Computed values

vdW-DF-C09 predicts that NaSr2SiI (P4mm) has a C44 of 2.61 GPa and a ν (Hill average) of 0.323.
PET-OMAD-S (machine-learned potential) predicts that PbHg2SSe2 (P-3m1) has a bulk modulus B of 64 GPa.
DFT-PBE predicts that TiZrO4 (R-3m, No. 166) (at p = 3 GPa) has a mean atomic volume of 10.2 A^3/atom.
PBE+D3(BJ) gives CsNiCl3-type cesium cadmium bromide (+1% [0001] uniaxial strain) (remark: doubtful) a hole effective mass mh* harmonically averaged over directions of 0.986 m_0.
DFT-PBEsol gives Ni3Fe (Pmmn, No. 59) (under +1.5% shear between [100] and [001]) a total magnetic moment per atom of 1.12 Bohr magnetons per atom. As measured, unstrained Fe0.25Ni0.75 (Pm-3m) has a saturation moment per atom of 1.22 μB (single crystal, 300 K, atomically ordered, volume magnetization).
DFT-PBE gives Mg5Se2Te3 (R3m) a crystal density of 3.513 g/cm³, a mean nearest-neighbour (NN) spacing of 2.692 Å, an a of 4.453 Å, a lattice constant c of 54.67 Å and a mean distance d_avg of the 4 nearest atoms from the Mg site of 2.732 Å.
DFT (LDA) gives AlBNAs (P3m1) a heat of formation of -0.53 eV/atom.
DFT-PBE gives Ga4Al4NP7 (Cm, No. 8) (under +1.2% shear between [001] and [010]) a computed smallest direct gap of 0.280 eV.
DFT-PBE gives a sheet of GeBi2Te4 a computed smallest direct gap of 0.717 eV.
r2SCAN+rVV10 gives WV3SeTe7 (Pm, No. 6) (biaxially strained by -0.5% in the (001) plane) a distance from Te to its farthest first-shell neighbor of 2.824 Å and a strain along the (001) plane normal of 0.354 %.
DFT-PBE predicts that ScPb2BiO6 (Fm-3m, No. 225) (remark: without LO-TO splitting) has a highest-frequency Γ mode without LO–TO splitting of 718 cm^-1.
PBE+D3(BJ) gives NbPt3S6Se2 (P2/m, No. 10) (biaxially strained by -3% in the (100) plane) an average in-plane stress (tensile positive) of -3.738 GPa.